First-principles data

Crystal  Symmetry  System  Functional  Remark  Result
K3H2F  Immm  at 1.5 GPa  r2SCAN+D3(BJ)  -  static dielectric constant κ 5.6
ZnPdLaSi2  I-4m2  -  GGA-PBEsol  -  enthalpy of formation -0.81 eV per atom
CuAg3  Pmm2  -  SOGGA  -  density of states within about 0.2 eV of the Fermi energy 0.303 states/eV per atom; mean Fermi velocity ⟨vF⟩ 11.21 10⁵ m/s
Y2IrGa3  Cm  -  GGA-PBEsol  without LO-TO splitting  maximum zone-center phonon frequency (no LO-TO splitting) 224 1/cm
Fe2Pt5Ni  I4/mmm  -3.6% biaxial strain in the (001) plane  MACE-MPA-0 (machine-learned potential)  -  mean atomic volume 14.0 Å³ per atom
AlInCu2SSe3  P1  -  r²SCAN  -  minimum optical phonon frequency ω_min at the Γ point (imaginary modes negative) 61.59 1/cm
PbSn5C4Ge2  P1  -  GGA-PBEsol  -  enthalpy of formation 0.75 eV per atom
ZnMg3S3Se  R3m  +1.5% biaxial strain in the (11-20) plane, other dimensions held  sX-LDA  -  computed energy gap 2.66 eV